When Sn on Si's site next to interstitial Cu in α-quartz SiO2 [P3221] (charge +2, spin 1/2, about C1 symmetry, nucleus: Cu with 4 O at 1.87 to 2.22 Å, part of the defect and with the most spin) is calculated with hybrid DFT (HSE06) (remark: not checked against measurements), the nuclear quadrupole coupling constant e²qQ/h of ⁶³Cu is -79.0 MHz and the EFG asymmetry parameter η is 0.80.
We ran CCSD(T)//ωB97X-D3(BJ) on dissociative ionization of gaseous WOCl$_{4}$(AsH$_{3}$) to WOCl$_{4}$⁺ + AsH$_{3}$ + 2e⁻ by electron impact (remark: not checked against measurements; some of this molecule's thresholds have a large triples correction) and found that its thermochemical reaction threshold ΔE(0 K) is 10.73 eV.
We ran DFT (r2SCAN) on Mn impurity in hexagonal MoP (molybdenum monophosphide) [P$\bar{6}$m2, no. 187] (chemical-potential range limited by precipitation of the pure elements or by vacancies forming spontaneously, without other compounds as competing phases) (remark: this method missed its lab check; this route is in doubt) and found that its equilibrium E$_{a}$ for P-vacancy-assisted diffusion from the ground-state site, Mo-rich is 4.36 eV and its equilibrium E$_{a}$ for P-vacancy-assisted diffusion from the ground-state site, P-rich is 8.60 eV.
We ran optB88-vdW on rev-vdW-DF2 geometries on an ordered monolayer of the phosphonic acid C7H9O3P (R-PO(OH)2 → RPO3H* + ½ H2, R = benzyl) on bare Ni(111) (4.81 molecules per nm², 2 per cell) (remark: not checked against measurements; uncertain by about 0.2 μB) and found that its spin moment change Δm$_{s}$ of the FM slab on coating is 0.2 μB per molecule.
We ran DFT (r2SCAN) on cubic PtAl$_{2}$ (platinum dialuminide) [Fm$\bar{3}$m, no. 225] (cubic fluorite phase, isotropic in-plane tensile strain in (100), stress-free along the normal) (remark: past the first instability in r2SCAN) and found that its E$_{strain}$ at 12% biaxial strain is 254.3 meV atom⁻¹, its E$_{strain}$ at 14% biaxial strain is 338.3 meV atom⁻¹, its E$_{strain}$ at 16% biaxial strain is 429.2 meV atom⁻¹, its E$_{strain}$ at 18% biaxial strain is 526.3 meV atom⁻¹, its E$_{strain}$ at 20% biaxial strain is 628.7 meV atom⁻¹ and its E$_{strain}$ at 22% biaxial strain is 734.8 meV atom⁻¹.
We ran PBEsol on HSE06 geometries on the Y–W complex (Y$_{Hf}$–W$_{Hf}$) in monoclinic hafnium dioxide [P2$_{1}$/c, no. 14] (charge -1, spin 1, about C1 symmetry, nucleus: Hf with 7 O at 2.00 to 2.29 Å, 3.4 Å from the atom with the most spin) (remark: hardly checked against measurements for such a metal; the isotropic part lacks core polarization) and found that its A$_{iso}$(¹⁷⁷Hf) is 4.38 MHz and its dipolar ¹⁷⁷Hf hyperfine coupling constant T (A∥ = a$_{iso}$ + 2T) is 0.50 MHz.
When an O atom (bonded to 4 In; 2.69 Å from the defect) at interstitial H (charge -1; as H on metal; nearest metals In at 1.8 Å, In at 1.9 Å, In at 3.0 Å, In at 3.5 Å and Zn at 3.6 Å) in amorphous ternary oxide containing indium and zinc in a mole ratio of 5 to 1 is calculated with DFT (r2SCAN) (remark: such values missed their lab check; a learned potential made the glass; usually not the lowest form at this charge), the ¹⁷O quadrupole coupling constant (C_Q) is -1.76 MHz and the EFG asymmetry parameter η is 0.32.
When the In–In complex (In$_{Sn}$–In$_{Sn}$) in rutile stannic oxide [P4$_{2}$/mnm, no. 136] (charge 0, spin 1, about Cs symmetry, nucleus: O with 2 Sn at 2.16 to 2.18 Å and 1 In at 2.30 Å, 3.33 Å from the atom with the most spin) is calculated with PBEsol on HSE06 geometries (remark: not a gapped ground state in this method), the a$_{iso}$(¹⁷O) is -9.37 MHz, the anisotropic ¹⁷O hyperfine coupling constant b (A∥ = a + 2b) is -37.0 MHz, the ¹⁷O quadrupole coupling constant is -4.60 MHz and the net unpaired spin inside the atomic Voronoi polyhedron is 0.517 electrons.
When substitutional Al on the Si site at the Si core of a Lomer dislocation in cubic SiC (carborundum) [F$\bar{4}$3m, no. 216] (Burgers vector 1/2⟨110⟩, line along ⟨110⟩, glide plane (001), core structure: 5/7 ring, one defect per 12.3 Å of line) is calculated with HSE06 on r2SCAN geometries (remark: not checked against measurements; the crystal between the cell's cores is strongly sheared), the most stable charge state at the dislocation core with the Fermi level at mid-gap is -1 e and the most stable charge state in the bulk with the Fermi level at mid-gap is -1 e.
We ran ωB97M-V//r2SCAN+rVV10 on amorphous Ta$_{2}$O$_{5}$ bearing 4.7 OH per nm², with adsorbed CF$_{2}$ (coverage 0.79 per nm², reacted: CHF2 (with H from the surface, on O)) (remark: not checked against measurements; one small patch, and a learned potential made the glass; the surface is metastable, as it has a lower form; other products may be lower) and found that its reactive chemisorption energy, gas-phase reference (negative = exothermic) is -3.18 eV.
When adjacent oxygen substituents on two selenium sites of the same plane in free-standing monolayer 2H-MoSe$_{2}$ is calculated with rev-vdW-DF2 (remark: not checked against measurements), the formation enthalpy of the neutral defect with respect to O$_{2}$(g) and Se(s) is -3.22 eV.
We ran PBE0-D3(BJ)//ωB97X-D3(BJ) on the gas-phase abstraction Si(CH3)3(N(CH3)2) + CF3 → Si(CH3)3(N(CH2)(CH3)) + CHF3 and found that its ΔH$_{r}$(T = 298 K) is -60.5 kJ/mol.
When Si_i near the SiO$_{2}$/Si$_{3}$N$_{4}$ interface (interface 1, 2.4 Å into a-Si$_{3}$N$_{4}$, bonds to 2 N + 1 O + 1 Si (q = +2) and to 2 N + 1 Si (q = -2)) is calculated with hybrid DFT (HSE06) (remark: one site in one model; a metastable level; includes a wider rearrangement of the stack; the defect moves or rebonds away from this site; its depth differs with its charge; this method missed its lab check), the (0/-1) charge transition level above the VBM of amorphous Si$_{3}$N$_{4}$ is 3.32 eV, the trap depth below the conduction band of amorphous Si$_{3}$N$_{4}$, 0/-1 transition is 1.12 eV, the (0/-1) charge transition level above the VBM of amorphous SiO$_{2}$ is 5.74 eV, the trap depth below the conduction band of amorphous SiO$_{2}$, 0/-1 transition is 1.73 eV, the (-1/-2) charge transition level above the VBM of amorphous Si$_{3}$N$_{4}$ is 3.27 eV and the trap depth below the conduction band of amorphous Si$_{3}$N$_{4}$, -1/-2 transition is 1.17 eV.
We ran DFT (r2SCAN) on a Ga atom (bonded to 5 O; 3.48 Å from the defect) at an O vacancy (charge 0; the missing O was bonded to 1 In, 2 Ga and 1 Zn; nearest metals Ga at 1.5 Å, Zn at 1.7 Å, Ga at 2.3 Å, In at 2.3 Å and Ga at 3.5 Å) in amorphous In-Ga-Zn-O (In:Ga:Zn = 1:4:1) (remark: not checked against measurements; a learned potential made the glass; with the core hole its sign may differ) and found that its initial-state gallium 1s core-electron binding energy minus its mean value in the film without defects is -0.24 eV and its Ga 1s binding energy shift in the initial-state approximation, relative to the same atom without the defect is 0.04 eV.
We ran r2SCAN on HSE06 geometries on Mo on In's site in bixbyite In2O3 [Ia-3] (charge +1, spin 1, on the In site with 6 O at a mean 2.19 Å, about C2 symmetry) and found that its combined contribution of all indium atoms to the net spin magnetisation is 0.08 electrons, its combined contribution of all molybdenum atoms to the net spin magnetisation is 1.58 electrons and its combined contribution of all oxygen atoms to the net spin magnetisation is 0.34 electrons.
We ran DFT (r2SCAN) on a Si dangling bond plus F, back-bonded to two Si and one O, near the interface of a Hf$_{0.5}$Zr$_{0.5}$O$_{2}$/SiO$_{2}$ stack on Si(001) (bottom interface Si(001)/SiO$_{2}$, no. 4, 0.5 Å on the Si side) (remark: one site in one model; the site was built around H, so may be tight; a lower structure may be missing; not checked against measurements) and found that its ΔE$_{rxn}$ for passivation (ref. molecular F$_{2}$, E$_{F}$ at Si midgap, neg. = exothermic) is -5.50 eV and its energy of passivation by HF with elimination of 1/2 H$_{2}$ (E$_{F}$ midway between the Si VBM and CBM, negative if exothermic) is -2.68 eV.
We ran LAK on r2SCAN geometries on AlAs:Ge (F-43m, [Ge] = 1.4×10²¹ cm⁻³, 6.25% of the As sublattice) (neutral dopants arranged periodically, fixed undoped r2SCAN cell, without spin-orbit interaction) (remark: not checked against measurements) and found that its dopant scattering strength for holes 0.18 eV from the band edge at scattering vector 0.78 Å⁻¹, as rms matrix element times cell volume is 140 eV Å³.
We ran r2SCAN on r2SCAN+rVV10 geometries on an N atom (bonded to 2 C and Ge; N-C 1.44 to 1.45 Å, N-Ge 1.82 Å; one of 2 alike) of intact adsorbed Ge(NMe2)4 on adsorbate-free Cu(111) (surface concentration Γ = 1.14 nm⁻²) (remark: the hole is probably overscreened in this small cell) and found that its net Bader charge of the core-ionized nitrogen atom, core-hole charge included is -1.21 e and its increase in the adsorbate's Bader electron population with the core hole (an overestimate of the charge transfer) is 0.46.
When a lone Ru adatom at a step of Pd(100) whose edge runs along a close-packed row is calculated with RPBE (remark: the same calculation in r2SCAN+rVV10 missed its lab check on barriers; the adatom is metastable, as it's lower once it enters or rearranges the surface; the slab's magnetism may be an artefact), the activation energy for adatom hopping on the upper terrace is 1.024 eV, the diffusion barrier for hopping along the lower step edge is 0.632 eV, the step-descent barrier by hopping, from the upper step edge is 1.273 eV, the ESB for a descending hop (descent transition state relative to terrace transition state) is 0.339 eV, the exchange barrier for interlayer transport down the step, measured from the upper-edge site is 0.319 eV and the Schwoebel barrier for exchange at the step edge (descent saddle less terrace saddle) is -0.616 eV.
We ran hybrid DFT (HSE06) on substitutional N on an O site near the amorphous HfO$_{2}$/amorphous SiO$_{2}$ interface (d = 1.3 Å from interface 1 into a-HfO$_{2}$, local coordination 3 × Hf) (remark: one site in one model; this method missed its lab check) and found that its Fermi-contact term A$_{iso}$ for N-14, atom of highest spin density, q = +4 is 45.7 MHz.
When wurtzite Al0.67Sc0.33N with Hf on 8.33% of the cation sites and C on 8.33% of the anion sites (stress-free, one quasi-random Al28Sc16Hf4C4N44 cell, single domain) is calculated with DFT (LDA) (remark: not checked against measurements), the stiffness coefficient C11 is 298 GPa, the stiffness coefficient C12 is 171 GPa, the stiffness coefficient C13 is 142 GPa, the stiffness coefficient C33 is 160 GPa and the stiffness coefficient C44 is 112 GPa.
When Al(C2H5)I adsorbed on Al-terminated D023-ZrAl3(110) is calculated with rev-vdW-DF2 (remark: some starts fell apart, so it may be short-lived), the shortest Al-Zr distance (adsorbate Al, surface Zr) is 2.78 Å, the shortest bond between an Al atom of the adsorbate and an Al atom of the surface is 2.89 Å, the shortest I-Al distance (adsorbate I, surface Al) is 2.75 Å, the r(Al–C) within the adsorbate is 1.99 Å, the length of the longest C-H bond within the adsorbed species is 1.11 Å and the intramolecular C–C bond length of the adsorbed species is 1.54 Å.
We ran DFT (r2SCAN) on tetragonal VAl$_{3}$ (vanadium trialuminide) [I4/mmm, no. 139] (D0₂₂, uniaxial tension along [001], other stresses relaxed) (remark: not checked against measurements; run without spin, though a magnetic state lies lower at the highest stress; in r2SCAN an instability sets in before the peak) and found that its engineering strain corresponding to the ideal tensile strength is 25 %.
When an As dangling bond (backed by one As, one Ga and one In) with S in place of the As near the interface of Al2O3 on As-terminated In0.5Ga0.5As(001) (1.3 Å into the In0.5Ga0.5As from interface 2, the lower As-terminated (001) face of In0.5Ga0.5As against Al2O3) is calculated with hybrid DFT (HSE06) (remark: one site in one model; shallow levels aren't counted), the stable charge state for E$_{F}$ from E$_{V}$ to E$_{C}$ in In$_{0.5}$Ga$_{0.5}$As is 0.00 e.
We ran r2SCAN+rVV10//rev-vdW-DF2 on the reaction COH* → CO* + H* on Si-terminated HfSi(210) (axes b < c < a) (remark: the same calculation in rev-vdW-DF2 missed its lab check) and found that its reaction barrier measured from the adsorbed reactant is 0.68 eV.
When a Ga atom (neighbours O at 1.92, 1.94, 2.00 and 2.01 Å; H at 1.56 Å; nearest metal Ga at 2.89 Å; 1.56 Å from the defect) at interstitial H (charge -1; as H on metal; nearest metals Ga at 1.6 Å, In at 2.5 Å, Ga at 2.7 Å, Ga at 2.8 Å and In at 3.5 Å) in amorphous ternary oxide containing indium and gallium in a mole ratio of 1 to 2 is calculated with DFT (r2SCAN) (remark: not checked against measurements; a learned potential made the glass; usually not the lowest form at this charge; includes a lasting rearrangement of the glass; without the cell's charged background, about 0.2 eV higher per unit of positive charge; with the core hole its sign may differ), the initial-state gallium 1s core-electron binding energy minus its mean value in the film without defects is -0.37 eV and the Ga 1s binding energy shift in the initial-state approximation, relative to the same atom without the defect is -0.45 eV.
When an ordered monolayer of the thiol C10H5F17S (R-SH → RS* + H*, R = 1H,1H,2H,2H-perfluorodecyl, H* on a surface anion) on bare MgO(100) (3.25 molecules per nm², 2 per cell) is calculated with r2SCAN+rVV10 on rev-vdW-DF2 geometries (remark: not checked against measurements; protons moved, so the layer isn't quite the equation's product), the ΔE$_{rxn}$ per molecule (vs uncoated surface + gas, negative if favourable) is -1.37 eV.
When an In atom (bonded to 5 O at 2.05 to 2.21 Å) in amorphous ternary oxide containing indium and gallium in a mole ratio of 3 to 1 (quenched sample no. 6, free of defects) is calculated with LAK on r2SCAN geometries (remark: such values missed their lab check, which had only other elements; a learned potential made the glass), the ¹¹⁵In NQCC (C_Q) is 236 MHz.
When the gas-phase ligand exchange SnH3Cl + SiH4 → SnH4 + SiH3Cl is calculated with CCSD(T)//ωB97X-D3(BJ) (remark: not checked against measurements; its basis overbinds saddles with such heavy atoms, so the barrier is probably too low), the Δ‡H at 298 K (singlet PES, referenced to separated reactants) is 159.0 kJ/mol.
We ran r2SCAN on r2SCAN+rVV10 geometries on one Ar atom in WO$_{3}$ glass (at the bottleneck of one simulation cell, centered 2.92 Å from the nearest atom of the unperturbed glass, shortest guest–host contact Ar···O 2.99 Å) (remark: not checked against measurements; a learned potential made the glass; its cells are open ones, with large voids) and found that its E$_{TS}$ − E$_{gas}$ for permeation (TS: highest point of the easiest path through the glass, gas: free-gas reference state) is 0.07 eV and its energy barrier for diffusion along the easiest path through the glass (highest point minus lowest-energy site) is 0.14 eV.
When IrF$_{6}$ on Al/Ir-terminated IrAl(110) with 9.8 preadsorbed F atoms/nm² (lateral cell area: 1.02 nm²) is calculated with rev-vdW-DF2 (remark: the surface itself rearranges; an adsorbed state may be short-lived; it may split as it lands; the layer has a lower arrangement that the search missed; the search may have missed a lower arrangement of the layer; may include a further rebuilding of the surface), the shortest Ir-Al distance (adsorbate Ir, surface Al) is 2.99 Å, the shortest bond between an Ir atom of the adsorbate and an Ir atom of the surface is 3.02 Å, the shortest F-Al distance (adsorbate F, surface Al) is 1.75 Å and the length of the longest Ir-F bond within the adsorbed species is 2.27 Å.
When the H–Si complex (H$_{i}$–Si$_{La}$) in A-lanthanum(III) oxide (charge +1, spin 1/2, about C1 symmetry, nucleus: La with 7 O at 2.34 to 2.80 Å, 3.85 Å from the atom with the most spin) is calculated with r2SCAN on HSE06 geometries (remark: hardly checked against measurements for such a metal; this charge is never the stable one; probably depends on the cell's size; the orbital term is left out, and may be large; the isotropic part lacks core polarization), the isotropic HFCC for lanthanum-139 is 22.0 MHz and the lanthanum-139 axial hyperfine parameter b (with A∥ = a + 2b) is -0.38 MHz.